Calculated properties

1. h-gallium telluride, substitutional Nb on the Ga site (NbGa), sublattice concentration 1/16: OFR2 (remark: doubtful: it includes the strain energy of another functional's geometry) substitution energy 2.49 eV